## ZnMnF4 (space group P2_12_12)
r2SCANh results
remark: doubtful: it includes the strain energy of another functional's geometry
relative energy E_rel (reference: Pnc2 ordering): 1.659 meV per atom